Compound & Case & Theory & Remark & Transition level above valence band of Si (+2/+1) [eV] \\
\hline
Si monovacancy near the interface between Si₃N₄ and Si(111) & 0.7 Å from interface 1 into the Si, bonds to 1 N and 3 Si & TASK & one site in one model; the defect moves or rebonds away from this site; includes a wider rearrangement of the stack; the same calculation in HSE06 missed its lab check & 0.01 \\